{"formula": "SnGe3HfSiN8", "sg": "#6", "case": "+1.5% [100] uniaxial strain, lateral dimensions fixed", "xc": "PBE0@PBE", "remark": "doubtful: the step to a band edge, which was taken from another method's bands, may not hold here", "calculated E_gap [eV]": 3.34}
{"formula": "Na2LiAg2F5", "sg": "#44", "xc": "HSE06@PBE", "calculated E_gap [eV]": 2.68}
{"formula": "Hf2ZrSnO8", "sg": "#1", "case": "[001] axis strained uniaxially by +1.6%", "xc": "GGA-PBEsol", "calculated E_gap [eV]": 3.50}
{"formula": "CaHfO2S", "sg": "#123", "xc": "r²SCAN", "calculated E_gap [eV]": 2.48}